Computed values

When AgAu (P2₁/m, #11) is calculated with r2SCAN, the vt (polycrystal) is 1.445 km s⁻¹ and the ΘD (elastic) is 187.6 K.